Simulation summary

formula  symmetry  functional  result
Rb3YAc2O6  C2/m  r2SCAN  electron effective mass for density of states calculations 0.47 m₀; CB effective density of states at 300 K 8.2e+18 cm^-3; gap to the next-higher conduction band 1.08 eV; hole eff. mass 3.2 m₀; density-of-states mass md* for holes 11 m₀; NV (300 K) 9.1e+20 cm^-3
Ca2NiGe  R3m  r2SCAN+rVV10  interband imaginary permittivity ε″ at 0.5 eV 85; interband imaginary permittivity ε″ at 0.75 eV 28; interband imaginary permittivity ε″ at 1 eV 23; interband imaginary permittivity ε″ at 1.25 eV 7.4; interband imaginary permittivity ε″ at 1.5 eV 6.4; interband imaginary permittivity ε″ at 2 eV 7.2